diamond cubic Si (space group Fd-3m), Ge on Si's site next to interstitial Si, charge -1, spin 1/2, about Cs symmetry, nucleus: Si with 4 Si at 2.35 to 2.36 Å, 4.33 Å from the atom with the most spin, mean of 2 alike by HSE06 (remark: probably depends on the cell's size; sensitive to the k-mesh; the isotropic part lacks core polarization) => isotropic ²⁹Si hyperfine coupling a -88.8 MHz, axial ²⁹Si hyperfine coupling b (A∥ = a + 2b) -1.98 MHz